| Crystal | Space group | Theory | Result |
|---|---|---|---|
| LaYCo4 | Pmmm | r2SCAN meta-GGA | magnetic moment 0.00 μB/atom |
| CsK2Np3S8 | Pc | r2SCAN+rVV10 shifted to the HSE06 gap | refractive index at long wavelengths 2.35; electronic permittivity 5.52; refractive index at 589 nm 2.42; birefringence at long wavelengths 0.386; birefringence at 589 nm 0.401; onset of direct absorption at 1 per μm 1.56 eV |
| Cu2Au | Pnma | r2SCAN meta-GGA | reflectance (450 nm) 52 %; reflectance (550 nm) 65 %; reflectance (633 nm) 69 %; reflectance (650 nm) 70 % |
| La₂CrPt₃As₄ | #115 | r2SCAN meta-GGA | states at the Fermi level per eV per atom of its element (La 5d) 0.31; states at the Fermi level per eV per atom of its element (La 4f) 0.077; states at the Fermi level per eV per atom of its element (Cr 3d) 0.49; states at the Fermi level per eV per atom of its element (Pt 5d) 0.23; states at the Fermi level per eV per atom of its element (As 4s) 0.037; states at the Fermi level per eV per atom of its element (As 4p) 0.22 |
| MnScF₇ | #4 | r2SCAN+U shifted to the HSE06 gap | refractive index at long wavelengths 1.65; electronic permittivity 2.72; refractive index at 589 nm 1.68; birefringence at long wavelengths 0.066; birefringence at 589 nm 0.072; Abbe number 36 |
| BaSrCdAs₂ | #36 | HSE06 hybrid DFT | calculated band gap 1.25 eV |
| Sc₃Zn₂Sn | #65 | r2SCAN meta-GGA | formation energy -0.47 eV/atom |
| C₄H₈N₂O₂ | #61 | r2SCAN+rVV10 | electron density of states mass 15 m_e; effective density of conduction states at 300 K 1.4e+21 per cm³; distance to the next conduction band 0.00 eV; hole mass 2.4 m_e; hole density of states mass 2.4 m_e; effective density of valence states at 300 K 9.6e+19 per cm³ |
| CuCo(SO₄)₂ | #14 | r2SCAN+U | gap slope with pressure 2.2 meV/GPa; calculated gap slope with log volume -0.14 eV; calculated least direct gap slope with log volume -0.45 eV; log moment slope with log volume 0.05; hydrostatic bulk modulus 61.2 GPa |
| Ba₂TcF₈ | #12 | r2SCAN meta-GGA | energy above hull 44 meV/atom; cohesive energy 5.02 eV/atom; density 4.37 g/cm³ |
| Rb₄NaHg₃F₁₂ | #229 | r2SCAN meta-GGA | mean Bader basin volume (Rb) 26.6 Å³; mean Bader basin volume (Na) 8.0 Å³; mean Bader basin volume (Hg) 16.4 Å³; mean Bader basin volume (F) 16.2 Å³ |
| LiV₂B₆ | #191 | r2SCAN meta-GGA | mean interband ε2 from 800 to 2500 nm 38 |